Crystal & Symmetry & System & Method & Remark & Result \\
\hline
Cu$_2$Sb$_2$S$_5$ & - & Sn$_{\mathrm{Sb}}$ in a sheet, site fraction 1/8 & LDA & doubtful: it includes the strain energy of another functional's geometry & ΔE$_{sub}$ -0.02 eV \\
Hg$_6$CdZnTe$_8$ & #6 & - & Stillinger-Weber (force field) & - & cell volume per atom 33.0 Å3/atom \\
Bi$_4$In$_2$Ba$_3$ & - & slab cut parallel to the (010) plane, ca. 7 Å thick, in the ordered crystal's own setting, outermost In sites occupied by Al & WC & - & electron affinity χ 2.99 eV \\
Ag$_4$TiSc (101) & #123 & 12.8 Å slab & HSE12 & - & net magnetization 0.24 μB per atom \\